Calculated properties

formula; space group; case; method; result
YNi₁₁Si; C2/m, No. 12; -; DFT (r2SCAN); "density of states within about 0.4 eV of the Fermi level 0.997 states/eV per atom; spin polarisation near the Fermi level -57.54 %; largest spin moment on one atom 0.660 μB"
FePtNi₂; I4/mmm, No. 139; neutral platinum-on-nickel antisite defect (site 2 of 2), 48-atom cell; DFT (r2SCAN); "density of states within about 0.4 eV of the Fermi level 0.599 states/eV per atom; spin polarisation near the Fermi level -61.12 %; net spin moment of the cell 61.52 μB; largest spin moment on one atom 3.359 μB"
Zr₃Pt₃ZnGa₂; Amm2, No. 38; -; DFT-LDA; density of states within about 0.4 eV of the Fermi level 0.480 states/eV per atom
CaRh₃GaGe; P6̄m2, No. 187; neutral calcium-site vacancy, 36-atom cell; BLYP; density of states within about 0.4 eV of the Fermi level 0.511 states/eV per atom
Fe₂Co₈Ni₅Pd; Cm, No. 8; -; DFT (r2SCAN); "density of states within about 0.4 eV of the Fermi level 0.897 states/eV per atom; spin polarisation near the Fermi level -68.74 %; largest spin moment on one atom 2.957 μB; energy of mixing from FeCo4Pd3 and FeCo4Ni3 in the Pm structure 7.209 meV/atom"
Ti₃Pd₄; R3̄, No. 148; neutral palladium-site vacancy (8-fold site), 28-atom cell; HISS; density of states within about 0.4 eV of the Fermi level 0.513 states/eV per atom
RhCoZnGa; F4̄3m, No. 216; -; hybrid DFT (HSE06); density of states within about 0.4 eV of the Fermi level 0.297 states/eV per atom
Ca₅Ir₃S₁₂; P6̄2m, No. 189; -; DFT (r2SCAN); "density of states within about 0.4 eV of the Fermi level 0.636 states/eV per atom; highest zone-centre vibration of the computed cell 346.9 cm⁻¹"
Ru₃Ir₂Co₅; P3m1, No. 156; cobalt-site iron (site 1 of 5), 20% Fe; rev-vdW-DF2; "density of states within about 0.4 eV of the Fermi level 1.212 states/eV per atom; spin polarisation near the Fermi level -8.44 %; net spin moment of the cell 7.87 μB; largest spin moment on one atom 2.394 μB"
CaAg₃Ga₂; P6/mmm, No. 191; neutral gallium-site vacancy, 36-atom cell; DFT (PBEsol); density of states within about 0.4 eV of the Fermi level 0.391 states/eV per atom
Pt₂GeBi; Pbcm, No. 57; -; r²SCAN+SOC; density of states within about 0.4 eV of the Fermi level 0.432 states/eV per atom
CrRh₃; Pm3̄m, No. 221; -; DFT (r2SCAN); "density of states within about 0.4 eV of the Fermi level 1.015 states/eV per atom; spin polarisation near the Fermi level 23.06 %; largest spin moment on one atom 2.811 μB"